Formula; Symmetry; System; Theory; Density of electronic states g(E) within roughly 0.2 eV on either side of the Fermi level [states/eV per atom]
InGa2BSb4; R3m; under an applied pressure of 1 GPa; DFT-PBEsol; 0.086